Calculated properties

r²SCAN predicts that InRhTiO5 [P-1, triclinic] has a mean atomic volume of 11.6 Å^3/atom.